Calculated properties

crystal & space group & case & theory & remark & result \\
\hline
otherwise hydrogen-terminated Si(001) 2x1 surface with rebonded SB-type steps & - & reaction Cl* + H* → HCl(g) (recombinative desorption) at the two atoms of the upper terrace's last dimer (Si-Cl and Ge-H), A = 4.73 nm² per surface cell & rev-vdW-DF2//r²SCAN+rVV10 & not checked against measurements & ΔE to the non-interacting products (reaction energy) 2.33 eV; reaction energy to the adsorbed products, before desorption 2.08 eV; ΔE_des of the gaseous product 0.25 eV \\
homogeneous gas-phase protolytic reaction between SiH2ClCH3 and H2 producing SiH3Cl and CH4 & - & - & CCSD(T)//ωB97X-D3(BJ) & - & enthalpy of reaction at 298 K -6.7 kJ mol⁻¹ \\
the gas-phase protolysis SiF4 + (CH3)3CNH2 → SiF3NHC(CH3)3 + HF & - & - & ωB97M-V//ωB97X-D3(BJ) & - & enthalpy of reaction at 298 K 59.3 kJ mol⁻¹; free enthalpy of reaction ΔrG at 100 °C and 1 bar 62.8 kJ mol⁻¹; free enthalpy of reaction ΔrG at 200 °C and 1 bar 64.1 kJ mol⁻¹; free enthalpy of reaction ΔrG at 300 °C and 1 bar 65.4 kJ mol⁻¹; free enthalpy of reaction ΔrG at 400 °C and 1 bar 66.6 kJ mol⁻¹ \\
In-Zn-O in the amorphous phase (In:Zn at. ratio 2:1) & - & O atom (bonded to 3 In and 1 Zn; 3.30 Å from the defect) at an O vacancy holding one H (charge -1; as H on metal; the missing O was bonded to 3 In; nearest metals In at 1.8 Å, In at 2.1 Å, In at 2.7 Å, In at 3.5 Å and In at 3.6 Å) & LAK on r²SCAN geometries & such values missed their lab check; a learned potential made the glass; it may ionize in a larger cell; metals trap two of the electrons, and in HSE06 such forms are almost never as stable as charge +1 & ¹⁷O C_Q 1.71 MHz \\
(Ba, Zr) co-substituted perovskite CaTiO3 (4 Ba on Ca sites and 4 Zr on Ti sites per 8 formula units) & - & one special quasirandom structure, stress-free, space group P1, pseudo-cubic axes ordered a ≤ b ≤ c & PBEsol on r²SCAN+rVV10 geometries & not checked against measurements & mean Ti Born charge Z* parallel to a 6.14 e; mean Ti BEC along b 5.89 e; mean Born effective charge Z*cc of Ti 5.15 e; mean Zr Born charge Z* parallel to a 6.14 e; mean Zr BEC along b 6.13 e; mean Born effective charge Z*cc of Zr 5.82 e \\
Si & Fd-3m & Mn interstitial at the interstitial-type Frank partial dislocation, Burgers vector 1/3⟨111⟩, line along ⟨110⟩, fault plane (111), core structure: 5/7 ring, with every atom fourfold, one defect per 15.4 Å of line & r²SCAN & - & nearest-neighbor distance of Mn at the dislocation core, charge state +1 2.37 Å; q_Löwdin(Mn) at the dislocation core, defect charge q = +1 0.88 e; Hirshfeld magnetic moment of Mn at the dislocation core in charge state +1 3.59 Bohr magnetons; distance of the lowest-energy site from the dislocation core centre, charge state +1 2.3 Å; excess Voronoi volume of its most stable site in the clean dislocation core, for charge state +1 5.1 % \\
Al3Sc & Pm-3m & Cu₃Au-type, simple shear on the (001) plane in the [100] direction, other stress components relaxed & r²SCAN & past the first instability in r2SCAN & frequency of the softest non-translational phonon mode in a small supercell under 24.5% shear strain (negative values denote imaginary modes) -0.92 THz; frequency of the softest non-translational phonon mode in a small supercell under 28% shear strain (negative values denote imaginary modes) -1.91 THz \\
vacuum-separated HfO2 (001) slab containing 2 cation planes and constructed from the non-centrosymmetric orthorhombic structure (space group Pca2_1) & - & Ps along c, 1 × (OH⁻ on the + face, H⁺ on the − face) adsorbed per cell of area 26 Å² & r²SCAN on r²SCAN+rVV10 geometries & not checked against measurements; it may have no barrier to the lower form; only metastable & surface energy per unit area (mean of both faces, relative to the crystal and free H2O at 0 K) 1.24 J m-2; ΔE vs. bulk m-phase (P21/c) and free H2O at 0 K 1076.2 meV per cation \\